Simulation summary

| compound | space group | system | theory | lowest optical phonon at the zone centre (negative if imaginary) [cm⁻¹] |
|---|---|---|---|---|
| SrCaY2Au4Zn4 | C2/m | biaxially strained by -1.2% in the (001) plane | MACE-MPA-0 (machine-learned potential) | 42.01 |
| Sn2CGe | P63mc | - | PBEsol | 35.14 |